Relaxed structures from a DFT study of the reaction N-SiH2(NEt2)* + NH2 → N-SiH2(NH2)* + NEt2 (ligand's substitution by a radical; following N-H* + SiH2(NEt2)2 → N-SiH2(NEt2)* + HNEt2; the grafted Si is bonded to one NH of the surface) on β-Si3N4(0001) with 6.0 NH2 and 6.0 NH per nm²

They can include metastable forms and reference structures, such as a clean host or a free molecule. Learned potentials proposed many of the starting structures, and made any amorphous part.

A slab (C4H58N71Si46, net moment 1 μB), relaxed in r2SCAN+rVV10 with the first 60 atoms held:
179
Lattice="13.1581 0 0 -6.5791 11.3953 0 0 0 27.5" pbc="T T F"
H 10.907 0.976 6
H 6.859 1.361 6
H 1.971 1.461 6
H 4.328 4.775 6
H 0.28 5.159 6
H 8.55 5.26 6
H -2.251 8.573 6
H 6.859 8.958 6
H 1.971 9.058 6
H 4.546 1.866 6.36
H -0.657 2.727 6.36
H 9.269 3.005 6.359
H -2.033 5.664 6.36
H 5.922 6.525 6.36
H 2.689 6.803 6.359
H 4.546 9.463 6.36
H -0.657 10.323 6.36
H -3.89 10.602 6.359
N 8.772 0 7.197
Si 10.487 0.212 7.197
Si 7.731 1.379 7.197
Si 1.52 2.207 7.197
N -0.203 2.392 7.197
N 4.609 2.426 7.197
N 8.752 2.779 7.197
N 2.193 3.798 7.197
Si 3.908 4.011 7.197
Si 1.152 5.177 7.197
Si 8.099 6.006 7.197
N -1.97 6.225 7.197
N 6.376 6.191 7.197
N 2.173 6.577 7.197
N -4.386 7.597 7.197
Si -2.672 7.809 7.197
Si 7.731 8.975 7.197
Si 1.52 9.804 7.197
N -0.203 9.989 7.197
N 4.609 10.023 7.197
N -4.406 10.375 7.197
N 4.386 0 8.649
N 10.985 1.02 8.649
N 1.97 1.372 8.649
N 6.783 1.406 8.649
Si 5.059 1.591 8.649
Si -1.152 2.42 8.649
Si 9.251 3.586 8.649
N -2.193 3.799 8.649
N 4.406 4.818 8.649
N 0.203 5.205 8.649
N 8.549 5.171 8.649
Si -1.52 5.389 8.649
Si 5.427 6.218 8.649
Si 2.672 7.384 8.649
N 4.386 7.597 8.649
N -2.173 8.617 8.649
N 1.97 8.969 8.649
N 6.782 9.003 8.649
Si 5.059 9.188 8.649
Si -1.152 10.017 8.649
Si -3.908 11.183 8.649
Si 10.492 0.202 10.102
Si 7.739 1.389 10.103
Si 1.505 2.208 10.102
N -0.219 2.392 10.094
N 4.62 2.414 10.095
N 8.759 2.792 10.094
N 2.193 3.799 10.131
Si 3.915 3.999 10.102
Si 1.159 5.189 10.102
Si 8.084 6.005 10.103
N -1.963 6.211 10.093
N 6.359 6.192 10.097
N 2.181 6.592 10.095
N -4.386 7.595 10.132
Si -2.664 7.796 10.101
Si 7.74 8.985 10.1
Si 1.506 9.803 10.106
N -0.219 9.987 10.093
N 4.618 10.01 10.095
N -4.399 10.388 10.093
N 2.194 11.394 10.131
N 4.387 0.002 11.64
N 10.991 1.001 11.556
N 1.952 1.375 11.555
N 6.799 1.416 11.558
Si 5.081 1.586 11.556
Si -1.163 2.408 11.556
Si 9.242 3.599 11.559
N 10.962 3.796 11.647
N 4.412 4.8 11.558
N 0.213 5.216 11.554
N 8.524 5.173 11.56
Si -1.507 5.382 11.553
Si 5.414 6.207 11.557
Si 2.665 7.403 11.556
N -2.17 8.599 11.556
N 1.948 8.975 11.565
N 6.798 9.013 11.557
Si 5.078 9.185 11.551
Si -1.165 10.007 11.551
Si -3.908 11.201 11.55
N 4.386 7.6 11.654
N -0.153 2.427 12.935
N 4.57 2.449 12.939
N 8.753 2.719 12.94
N -2.03 6.245 12.932
N 6.417 6.219 12.942
N 2.185 6.501 12.927
N -0.163 10.029 12.929
N 4.579 10.059 12.934
N -4.393 10.321 12.932
Si 10.481 0.234 13.025
Si 7.725 1.355 13.026
Si 1.539 2.205 13.02
Si 3.899 4.018 13.018
Si 1.141 5.147 13.016
Si 8.112 6.006 13.024
Si -2.684 7.822 13.018
Si 7.733 8.964 13.013
Si 1.527 9.811 13.037
N 2.197 3.792 13.179
N 8.767 7.596 13.188
N 2.201 11.388 13.191
H 4.16 1.817 13.625
H 9.511 2.672 13.621
H -0.486 3.106 13.62
H -2.448 5.613 13.614
H 2.931 6.467 13.619
H 6.054 6.859 13.644
H -3.638 10.279 13.616
H -0.512 10.692 13.621
H 4.273 9.411 13.651
H 1.562 7.936 14.278
N 10.924 1.152 14.416
N 6.731 1.275 14.436
N 2.099 1.376 14.429
N 4.347 4.896 14.449
N 0.134 5.094 14.419
N 8.667 5.172 14.429
N -2.231 8.715 14.427
N 1.885 8.892 14.444
H 11.899 1.386 14.529
H -0.549 5.837 14.487
H -1.244 8.911 14.534
N 6.753 8.967 14.455
H 1.794 0.423 14.564
H 6.073 2.022 14.601
H 8.373 4.214 14.557
H 5.34 5.029 14.592
H 6.21 9.815 14.574
H 10.519 0.815 15.278
H 7.221 1.011 15.279
H 2.018 1.913 15.281
H 3.915 4.512 15.281
H 0.666 5.042 15.281
H 8.609 5.698 15.29
H -2.62 8.35 15.286
H 7.323 8.812 15.279
H 5.017 8.182 15.529
H 3.991 6.919 15.774
Si 2.816 8.957 15.872
N 4.156 7.897 15.986
H 3.384 10.33 15.978
H 0.167 9.422 16.186
H 1.626 6.671 16.457
H -0.675 7.288 17.193
N 1.755 8.58 17.206
C 0.411 9.154 17.216
H -1.636 8.7 17.688
C -0.658 8.22 17.763
H 0.402 10.092 17.79
H 3.269 7.762 18.346
C 2.307 8.244 18.519
H -0.494 7.974 18.813
H 1.663 7.5 18.999
H 3.12 10.202 18.974
C 2.489 9.444 19.442
H 1.538 9.909 19.705
H 2.968 9.13 20.371

A slab (C4H58N71Si46, net moment 1 μB), relaxed in r2SCAN+rVV10 with the first 60 atoms held:
179
Lattice="13.1581 0 0 -6.5791 11.3953 0 0 0 27.5" pbc="T T F"
H 10.907 0.976 6
H 6.859 1.361 6
H 1.971 1.461 6
H 4.328 4.775 6
H 0.28 5.159 6
H 8.55 5.26 6
H -2.251 8.573 6
H 6.859 8.958 6
H 1.971 9.058 6
H 4.546 1.866 6.36
H -0.657 2.727 6.36
H 9.269 3.005 6.359
H -2.033 5.664 6.36
H 5.922 6.525 6.36
H 2.689 6.803 6.359
H 4.546 9.463 6.36
H -0.657 10.323 6.36
H -3.89 10.602 6.359
N 8.772 0 7.197
Si 10.487 0.212 7.197
Si 7.731 1.379 7.197
Si 1.52 2.207 7.197
N -0.203 2.392 7.197
N 4.609 2.426 7.197
N 8.752 2.779 7.197
N 2.193 3.798 7.197
Si 3.908 4.011 7.197
Si 1.152 5.177 7.197
Si 8.099 6.006 7.197
N -1.97 6.225 7.197
N 6.376 6.191 7.197
N 2.173 6.577 7.197
N -4.386 7.597 7.197
Si -2.672 7.809 7.197
Si 7.731 8.975 7.197
Si 1.52 9.804 7.197
N -0.203 9.989 7.197
N 4.609 10.023 7.197
N -4.406 10.375 7.197
N 4.386 0 8.649
N 10.985 1.02 8.649
N 1.97 1.372 8.649
N 6.783 1.406 8.649
Si 5.059 1.591 8.649
Si -1.152 2.42 8.649
Si 9.251 3.586 8.649
N -2.193 3.799 8.649
N 4.406 4.818 8.649
N 0.203 5.205 8.649
N 8.549 5.171 8.649
Si -1.52 5.389 8.649
Si 5.427 6.218 8.649
Si 2.672 7.384 8.649
N 4.386 7.597 8.649
N -2.173 8.617 8.649
N 1.97 8.969 8.649
N 6.782 9.003 8.649
Si 5.059 9.188 8.649
Si -1.152 10.017 8.649
Si -3.908 11.183 8.649
Si 10.492 0.202 10.102
Si 7.739 1.389 10.103
Si 1.506 2.208 10.102
N -0.219 2.392 10.094
N 4.62 2.414 10.095
N 8.759 2.792 10.094
N 2.194 3.799 10.13
Si 3.915 3.999 10.102
Si 1.159 5.189 10.101
Si 8.084 6.005 10.103
N -1.963 6.211 10.093
N 6.359 6.192 10.097
N 2.181 6.592 10.095
N -4.386 7.595 10.131
Si -2.664 7.797 10.101
Si 7.74 8.985 10.1
Si 1.506 9.803 10.106
N -0.219 9.987 10.093
N 4.618 10.01 10.094
N -4.399 10.388 10.093
N 2.193 11.394 10.131
N 4.387 0.002 11.641
N 10.991 1.001 11.555
N 1.952 1.375 11.554
N 6.799 1.417 11.558
Si 5.081 1.586 11.556
Si -1.163 2.408 11.556
Si 9.242 3.599 11.559
N 10.962 3.796 11.647
N 4.412 4.801 11.559
N 0.213 5.216 11.553
N 8.524 5.173 11.56
Si -1.507 5.382 11.553
Si 5.414 6.208 11.557
Si 2.665 7.403 11.557
N -2.17 8.599 11.556
N 1.947 8.975 11.566
N 6.797 9.013 11.557
Si 5.078 9.185 11.551
Si -1.164 10.007 11.552
Si -3.908 11.2 11.551
N 4.385 7.6 11.654
N -0.153 2.427 12.933
N 4.57 2.449 12.939
N 8.752 2.72 12.94
N -2.03 6.245 12.932
N 6.417 6.22 12.942
N 2.184 6.501 12.928
N -0.162 10.029 12.93
N 4.578 10.059 12.934
N -4.393 10.321 12.932
Si 10.48 0.235 13.025
Si 7.725 1.356 13.026
Si 1.539 2.204 13.019
Si 3.899 4.018 13.018
Si 1.141 5.146 13.016
Si 8.113 6.006 13.024
Si -2.684 7.822 13.018
Si 7.732 8.964 13.013
Si 1.528 9.812 13.038
N 2.197 3.792 13.179
N 8.767 7.596 13.188
N 2.201 11.389 13.19
H 4.16 1.817 13.625
H 9.511 2.671 13.621
H -0.486 3.106 13.618
H -2.446 5.613 13.615
H 2.935 6.459 13.617
H 6.057 6.864 13.642
H 4.263 9.411 13.648
H -3.638 10.278 13.616
H -0.511 10.692 13.622
H 1.595 7.931 14.267
N 10.924 1.156 14.413
N 6.731 1.276 14.436
N 2.099 1.375 14.428
N 4.346 4.898 14.448
N 0.131 5.087 14.416
N 8.669 5.172 14.429
N -2.231 8.716 14.427
N 1.898 8.893 14.441
H 11.9 1.389 14.525
H -0.547 5.834 14.492
H -1.245 8.91 14.535
N 6.75 8.963 14.454
H 1.794 0.422 14.561
H 6.074 2.023 14.603
H 8.375 4.214 14.557
H 5.338 5.038 14.587
H 6.199 9.805 14.57
H 10.522 0.816 15.276
H 7.222 1.01 15.279
H 2.017 1.91 15.282
H 3.921 4.509 15.282
H 0.66 5.022 15.278
H 8.61 5.698 15.29
H -2.621 8.353 15.287
H 7.317 8.811 15.28
H 5.009 8.176 15.553
H 3.973 6.925 15.814
Si 2.817 8.974 15.875
N 4.148 7.903 16.019
H 3.409 10.338 15.973
H 0.14 9.407 16.19
H 1.607 6.701 16.378
H -0.637 7.273 17.22
N 1.767 8.655 17.226
C 0.402 9.166 17.223
C -0.625 8.2 17.797
H -1.619 8.652 17.767
H 0.363 10.111 17.788
H 3.156 6.506 18.361
C 2.369 8.5 18.555
H 3.368 8.949 18.551
H -0.407 7.952 18.837
H 1.521 6.558 19.027
C 2.49 7.058 19.025
H 1.768 9.076 19.269
H 2.904 7.024 20.037

A slab (C4H58N71Si46, net moment 1 μB), relaxed in r2SCAN+rVV10 with the first 60 atoms held:
179
Lattice="13.1581 0 0 -6.5791 11.3953 0 0 0 27.5" pbc="T T F"
H 10.907 0.976 6
H 6.859 1.361 6
H 1.971 1.461 6
H 4.328 4.775 6
H 0.28 5.159 6
H 8.55 5.26 6
H -2.251 8.573 6
H 6.859 8.958 6
H 1.971 9.058 6
H 4.546 1.866 6.36
H -0.657 2.727 6.36
H 9.269 3.005 6.359
H -2.033 5.664 6.36
H 5.922 6.525 6.36
H 2.689 6.803 6.359
H 4.546 9.463 6.36
H -0.657 10.323 6.36
H -3.89 10.602 6.359
N 8.772 0 7.197
Si 10.487 0.212 7.197
Si 7.731 1.379 7.197
Si 1.52 2.207 7.197
N -0.203 2.392 7.197
N 4.609 2.426 7.197
N 8.752 2.779 7.197
N 2.193 3.798 7.197
Si 3.908 4.011 7.197
Si 1.152 5.177 7.197
Si 8.099 6.006 7.197
N -1.97 6.225 7.197
N 6.376 6.191 7.197
N 2.173 6.577 7.197
N -4.386 7.597 7.197
Si -2.672 7.809 7.197
Si 7.731 8.975 7.197
Si 1.52 9.804 7.197
N -0.203 9.989 7.197
N 4.609 10.023 7.197
N -4.406 10.375 7.197
N 4.386 0 8.649
N 10.985 1.02 8.649
N 1.97 1.372 8.649
N 6.783 1.406 8.649
Si 5.059 1.591 8.649
Si -1.152 2.42 8.649
Si 9.251 3.586 8.649
N -2.193 3.799 8.649
N 4.406 4.818 8.649
N 0.203 5.205 8.649
N 8.549 5.171 8.649
Si -1.52 5.389 8.649
Si 5.427 6.218 8.649
Si 2.672 7.384 8.649
N 4.386 7.597 8.649
N -2.173 8.617 8.649
N 1.97 8.969 8.649
N 6.782 9.003 8.649
Si 5.059 9.188 8.649
Si -1.152 10.017 8.649
Si -3.908 11.183 8.649
Si 10.492 0.202 10.102
Si 7.739 1.389 10.103
Si 1.505 2.208 10.102
N -0.219 2.391 10.094
N 4.62 2.414 10.095
N 8.759 2.792 10.094
N 2.194 3.799 10.131
Si 3.915 3.998 10.102
Si 1.159 5.189 10.102
Si 8.085 6.004 10.103
N -1.963 6.211 10.094
N 6.359 6.192 10.096
N 2.181 6.592 10.095
N -4.386 7.595 10.132
Si -2.664 7.796 10.101
Si 7.74 8.985 10.1
Si 1.506 9.803 10.106
N -0.219 9.987 10.093
N 4.618 10.011 10.094
N -4.399 10.388 10.093
N 2.194 11.394 10.131
N 4.387 0.002 11.64
N 10.991 1.001 11.556
N 1.952 1.375 11.555
N 6.799 1.416 11.559
Si 5.081 1.586 11.556
Si -1.163 2.408 11.556
Si 9.242 3.598 11.559
N 10.962 3.796 11.647
N 4.413 4.801 11.558
N 0.213 5.216 11.554
N 8.524 5.172 11.56
Si -1.507 5.382 11.554
Si 5.414 6.208 11.556
Si 2.665 7.403 11.556
N -2.17 8.599 11.556
N 1.947 8.975 11.566
N 6.797 9.013 11.557
Si 5.078 9.185 11.551
Si -1.165 10.006 11.552
Si -3.908 11.201 11.551
N 4.385 7.6 11.653
N -0.153 2.428 12.934
N 4.569 2.449 12.938
N 8.753 2.719 12.94
N -2.031 6.245 12.932
N 6.417 6.221 12.941
N 2.186 6.501 12.927
N -0.163 10.029 12.93
N 4.579 10.058 12.934
N -4.393 10.321 12.932
Si 10.481 0.234 13.026
Si 7.725 1.355 13.026
Si 1.539 2.205 13.02
Si 3.9 4.018 13.018
Si 1.142 5.147 13.017
Si 8.112 6.006 13.024
Si -2.684 7.821 13.018
Si 7.732 8.964 13.013
Si 1.528 9.811 13.038
N 2.198 3.792 13.179
N 8.767 7.596 13.187
N 2.201 11.388 13.192
H 4.158 1.816 13.624
H 9.511 2.672 13.621
H -0.486 3.107 13.619
H -2.447 5.613 13.616
H 2.934 6.464 13.617
H 6.055 6.863 13.642
H -3.638 10.277 13.616
H -0.511 10.693 13.621
H 4.269 9.411 13.65
H 1.575 7.932 14.274
N 10.924 1.153 14.415
N 6.73 1.276 14.435
N 2.099 1.375 14.428
N 4.35 4.896 14.448
N 0.134 5.092 14.418
N 8.665 5.174 14.431
N -2.232 8.715 14.428
N 1.891 8.891 14.443
H 11.9 1.387 14.528
H -0.548 5.837 14.488
H -1.245 8.91 14.534
N 6.751 8.964 14.454
H 1.795 0.422 14.562
H 6.069 2.022 14.596
H 8.372 4.215 14.557
H 5.343 5.034 14.584
H 6.205 9.81 14.574
H 10.52 0.816 15.277
H 7.219 1.017 15.28
H 2.017 1.911 15.282
H 3.928 4.505 15.282
H 0.666 5.041 15.28
H 8.593 5.7 15.291
H -2.62 8.347 15.286
H 7.321 8.809 15.279
H 5.009 8.176 15.545
H 3.976 6.919 15.796
Si 2.813 8.964 15.876
N 4.146 7.897 16.004
H 3.389 10.334 15.972
H 0.161 9.433 16.165
H 1.606 6.682 16.464
H -0.69 7.321 17.216
N 1.742 8.608 17.207
C 0.4 9.186 17.201
H -1.65 8.747 17.668
C -0.674 8.267 17.763
H 0.393 10.135 17.756
H 3.246 7.801 18.369
C 2.283 8.285 18.529
H -0.519 8.047 18.82
H 1.635 7.548 19.012
H 3.099 10.245 18.971
C 2.459 9.496 19.439
H 1.506 9.969 19.684
H 2.925 9.191 20.378

A slab (H48N70Si46), relaxed in r2SCAN+rVV10 with the first 60 atoms held:
164
Lattice="13.1581 0 0 -6.5791 11.3953 0 0 0 27.5" pbc="T T F"
H 10.907 0.976 6
H 6.859 1.361 6
H 1.971 1.461 6
H 4.328 4.775 6
H 0.28 5.159 6
H 8.55 5.26 6
H -2.251 8.573 6
H 6.859 8.958 6
H 1.971 9.058 6
H 4.546 1.866 6.36
H -0.657 2.727 6.36
H 9.269 3.005 6.359
H -2.033 5.664 6.36
H 5.922 6.525 6.36
H 2.689 6.803 6.359
H 4.546 9.463 6.36
H -0.657 10.323 6.36
H -3.89 10.602 6.359
N 8.772 0 7.197
Si 10.487 0.212 7.197
Si 7.731 1.379 7.197
Si 1.52 2.207 7.197
N -0.203 2.392 7.197
N 4.609 2.426 7.197
N 8.752 2.779 7.197
N 2.193 3.798 7.197
Si 3.908 4.011 7.197
Si 1.152 5.177 7.197
Si 8.099 6.006 7.197
N -1.97 6.225 7.197
N 6.376 6.191 7.197
N 2.173 6.577 7.197
N -4.386 7.597 7.197
Si -2.672 7.809 7.197
Si 7.731 8.975 7.197
Si 1.52 9.804 7.197
N -0.203 9.989 7.197
N 4.609 10.023 7.197
N -4.406 10.375 7.197
N 4.386 0 8.649
N 10.985 1.02 8.649
N 1.97 1.372 8.649
N 6.783 1.406 8.649
Si 5.059 1.591 8.649
Si -1.152 2.42 8.649
Si 9.251 3.586 8.649
N -2.193 3.799 8.649
N 4.406 4.818 8.649
N 0.203 5.205 8.649
N 8.549 5.171 8.649
Si -1.52 5.389 8.649
Si 5.427 6.218 8.649
Si 2.672 7.384 8.649
N 4.386 7.597 8.649
N -2.173 8.617 8.649
N 1.97 8.969 8.649
N 6.782 9.003 8.649
Si 5.059 9.188 8.649
Si -1.152 10.017 8.649
Si -3.908 11.183 8.649
Si 10.492 0.202 10.103
Si 7.738 1.39 10.104
Si 1.506 2.208 10.102
N -0.219 2.393 10.094
N 4.619 2.413 10.096
N 8.76 2.792 10.095
N 2.193 3.799 10.132
Si 3.915 3.998 10.102
Si 1.159 5.188 10.101
Si 8.086 6.005 10.103
N -1.962 6.212 10.094
N 6.361 6.19 10.095
N 2.182 6.59 10.093
N -4.386 7.596 10.131
Si -2.665 7.798 10.102
Si 7.739 8.986 10.101
Si 1.505 9.803 10.103
N -0.219 9.988 10.093
N 4.617 10.01 10.094
N -4.399 10.389 10.094
N 2.193 11.394 10.132
N 4.385 0.003 11.646
N 10.989 1.005 11.555
N 1.951 1.376 11.556
N 6.799 1.419 11.559
Si 5.08 1.588 11.558
Si -1.164 2.41 11.555
Si 9.245 3.6 11.559
N -2.194 3.8 11.648
N 4.412 4.8 11.556
N 0.215 5.22 11.556
N 8.53 5.174 11.558
Si -1.506 5.386 11.556
Si 5.417 6.206 11.556
Si 2.669 7.399 11.552
N 4.387 7.596 11.65
N -2.17 8.602 11.556
N 1.948 8.969 11.56
N 6.795 9.013 11.555
Si 5.075 9.184 11.553
Si -1.165 10.008 11.553
Si -3.912 11.2 11.555
N -0.154 2.429 12.933
N 4.569 2.454 12.941
N 8.755 2.721 12.941
N 6.423 6.22 12.938
N -2.019 6.253 12.936
N 2.189 6.508 12.934
N -0.159 10.027 12.93
N 4.565 10.055 12.93
N -4.404 10.323 12.936
Si 10.48 0.234 13.024
Si 7.724 1.36 13.028
Si 1.538 2.207 13.019
Si 3.9 4.022 13.018
Si 1.143 5.153 13.017
Si 8.118 6.007 13.022
Si -2.682 7.827 13.02
Si 7.724 8.961 13.016
Si 1.532 9.813 13.021
N 2.196 3.796 13.184
N -4.388 7.599 13.187
N 2.197 11.391 13.191
H 4.165 1.82 13.629
H 9.506 2.676 13.63
H -0.496 3.103 13.619
H -2.432 5.62 13.621
H 2.97 6.419 13.586
H 6.076 6.886 13.626
H -3.647 10.278 13.618
H -0.503 10.695 13.619
H 4.229 9.431 13.657
H 1.754 7.921 14.281
N 10.927 1.134 14.429
N 6.728 1.283 14.434
N 2.096 1.377 14.428
N 4.335 4.937 14.424
N 0.145 5.099 14.424
N 8.678 5.177 14.429
N -2.24 8.729 14.426
N 1.965 8.909 14.428
N 6.725 8.921 14.439
H 11.912 1.354 14.503
H 1.784 0.426 14.564
H 6.078 2.034 14.607
H 8.379 4.222 14.568
H 5.318 5.12 14.567
H -0.521 5.848 14.55
H -1.259 8.929 14.562
H 6.126 9.727 14.57
H 10.613 0.664 15.27
H 7.207 0.991 15.274
H 2.031 1.914 15.281
H 3.889 4.626 15.276
H 0.641 4.903 15.282
H 8.635 5.711 15.285
H -2.67 8.404 15.281
H 7.269 8.747 15.275
H 4.596 8.94 16.046
Si 2.259 9.348 16.044
N 3.939 9.667 16.302
H 1.578 10.603 16.468
H 1.739 8.227 16.884
H 4.218 10.08 17.181

A slab (H48N70Si46), relaxed in r2SCAN+rVV10 with the first 60 atoms held:
164
Lattice="13.1581 0 0 -6.5791 11.3953 0 0 0 27.5" pbc="T T F"
H 10.907 0.976 6
H 6.859 1.361 6
H 1.971 1.461 6
H 4.328 4.775 6
H 0.28 5.159 6
H 8.55 5.26 6
H -2.251 8.573 6
H 6.859 8.958 6
H 1.971 9.058 6
H 4.546 1.866 6.36
H -0.657 2.727 6.36
H 9.269 3.005 6.359
H -2.033 5.664 6.36
H 5.922 6.525 6.36
H 2.689 6.803 6.359
H 4.546 9.463 6.36
H -0.657 10.323 6.36
H -3.89 10.602 6.359
N 8.772 0 7.197
Si 10.487 0.212 7.197
Si 7.731 1.379 7.197
Si 1.52 2.207 7.197
N -0.203 2.392 7.197
N 4.609 2.426 7.197
N 8.752 2.779 7.197
N 2.193 3.798 7.197
Si 3.908 4.011 7.197
Si 1.152 5.177 7.197
Si 8.099 6.006 7.197
N -1.97 6.225 7.197
N 6.376 6.191 7.197
N 2.173 6.577 7.197
N -4.386 7.597 7.197
Si -2.672 7.809 7.197
Si 7.731 8.975 7.197
Si 1.52 9.804 7.197
N -0.203 9.989 7.197
N 4.609 10.023 7.197
N -4.406 10.375 7.197
N 4.386 0 8.649
N 10.985 1.02 8.649
N 1.97 1.372 8.649
N 6.783 1.406 8.649
Si 5.059 1.591 8.649
Si -1.152 2.42 8.649
Si 9.251 3.586 8.649
N -2.193 3.799 8.649
N 4.406 4.818 8.649
N 0.203 5.205 8.649
N 8.549 5.171 8.649
Si -1.52 5.389 8.649
Si 5.427 6.218 8.649
Si 2.672 7.384 8.649
N 4.386 7.597 8.649
N -2.173 8.617 8.649
N 1.97 8.969 8.649
N 6.782 9.003 8.649
Si 5.059 9.188 8.649
Si -1.152 10.017 8.649
Si -3.908 11.183 8.649
N 8.772 0 10.133
Si 10.493 0.201 10.103
Si 7.738 1.391 10.103
Si 1.506 2.208 10.101
N -0.219 2.393 10.094
N 4.617 2.413 10.095
N 8.76 2.792 10.095
N 2.194 3.799 10.13
Si 3.915 3.999 10.102
Si 1.159 5.188 10.102
Si 8.086 6.006 10.102
N -1.961 6.212 10.095
N 6.361 6.189 10.094
N 2.182 6.59 10.094
N -4.387 7.597 10.129
Si -2.666 7.798 10.103
Si 7.738 8.987 10.102
Si 1.506 9.804 10.101
N -0.218 9.989 10.093
N 4.616 10.009 10.095
N -4.4 10.389 10.094
N 4.383 0 11.645
N 10.992 1.002 11.557
N 1.951 1.377 11.556
N 6.793 1.422 11.559
Si 5.073 1.585 11.556
Si -1.162 2.41 11.556
Si 9.249 3.604 11.556
N -2.19 3.801 11.648
N 4.415 4.798 11.557
N 0.218 5.221 11.557
N 8.533 5.176 11.556
Si -1.502 5.389 11.558
Si 5.42 6.205 11.557
Si 2.671 7.399 11.554
N 4.389 7.595 11.649
N -2.171 8.601 11.555
N 1.953 8.971 11.556
N 6.795 9.018 11.556
Si 5.075 9.183 11.557
Si -1.167 10.006 11.551
Si -3.915 11.199 11.555
N -0.156 2.424 12.938
N 4.563 2.445 12.943
N 8.762 2.723 12.936
N 6.427 6.219 12.937
N -2.01 6.258 12.938
N 2.19 6.516 12.94
N -0.156 10.023 12.923
N 4.557 10.049 12.938
N -4.408 10.325 12.938
Si 10.479 0.231 13.023
Si 7.726 1.366 13.018
Si 1.537 2.208 13.02
Si 3.901 4.02 13.02
Si 1.146 5.158 13.02
Si 8.123 6.01 13.019
Si -2.675 7.831 13.026
Si 7.724 8.961 13.019
Si 1.536 9.813 13.013
N 8.773 0.002 13.183
N 2.196 3.797 13.182
N -4.383 7.601 13.181
H 4.133 1.814 13.619
H 9.521 2.673 13.616
H -0.497 3.099 13.622
H -2.416 5.627 13.628
H 2.97 6.428 13.594
H 6.086 6.897 13.619
H 4.176 9.418 13.639
H -3.648 10.279 13.617
H -0.531 10.638 13.64
H 1.801 7.956 14.318
N 10.916 1.133 14.428
N 2.1 1.377 14.427
N 4.34 4.93 14.422
N 0.149 5.097 14.429
N 8.685 5.177 14.424
N -2.257 8.729 14.438
N 2.002 8.949 14.435
N 6.723 8.89 14.427
N 6.748 1.334 14.457
H 6.066 2.081 14.513
H 1.785 0.427 14.563
H 11.896 1.345 14.554
H 8.382 4.223 14.556
H 5.318 5.142 14.557
H -0.507 5.853 14.565
H 6.074 9.649 14.582
H -1.291 8.902 14.683
H 10.503 0.774 15.279
H 7.333 1.339 15.285
H 2.034 1.914 15.281
H 3.902 4.625 15.28
H 0.651 4.892 15.282
H 8.639 5.706 15.283
H -2.779 8.463 15.261
H 7.214 8.649 15.277
H -0.186 10.83 15.911
Si 1.816 9.535 16.033
H 2.797 10.641 16.232
N 0.199 10.022 16.387
H 2.127 8.456 17.005
H -0.119 9.994 17.344
